DFT results

1. ordered Sn0.5Si0.5O2 in Pc, monoclinic: TPSS (remark: doubtful) directionally averaged hole effective mass (harmonic mean) 4.433 m_e
2. Ga2SrSe4 in Cccm, orthorhombic, -1.2% equibiaxial strain in (010): LDA (remark: doubtful) directionally averaged hole effective mass (harmonic mean) 0.673 m_e
3. CdBaAsF in P4/nmm, tetragonal, +3% [001] uniaxial strain: PBEsol directionally averaged hole effective mass (harmonic mean) 0.341 m_e, strain energy 2.540 meV atom⁻¹, uniaxial stress σ (positive in tension) 1.330 GPa
4. ScGe2SbTe5 in P3m1, -1% uniaxial strain along [11-20]: PBE+D2 directionally averaged hole effective mass (harmonic mean) 0.118 m_e
5. ZrSc2PbO6 in R32, rhombohedral: PBEsol directionally averaged hole effective mass (harmonic mean) 2.948 m_e
6. Al2InScO6 in P-3m1, trigonal: PBEsol directionally averaged hole effective mass (harmonic mean) 1.553 m_e, G_Hill 97.21 GPa, Young's modulus E in the Hill approximation 251.2 GPa, C11 311.6 GPa, C12 150.3 GPa
7. ordered Sc0.5Al0.5N in P3m1, trigonal, cell parameters taken from InAlN2: PBE directionally averaged hole effective mass (harmonic mean) 2.894 m_e
8. ZnSnCdO3 in P4mm, tetragonal: PBE+D3(BJ) (remark: doubtful: the gap is so narrow that the bands may be inverted) directionally averaged hole effective mass (harmonic mean) 0.847 m_e
9. SnSi3O8 in C2: PBEsol (remark: doubtful) directionally averaged hole effective mass (harmonic mean) 3.972 m_e
10. ordered In0.5Ga0.5S0.375Se0.625 in P3m1, trigonal: r²SCAN+D3(BJ) directionally averaged hole effective mass (harmonic mean) 0.302 m_e
11. Pb2SbTaO6 in Amm2: PBEsol directionally averaged hole effective mass (harmonic mean) 0.609 m_e
12. LuSi2TaO8 in I-4, +2.4% biaxial strain in the (001) plane, other dimensions held: PBE (remark: doubtful) directionally averaged hole effective mass (harmonic mean) 1.605 m_e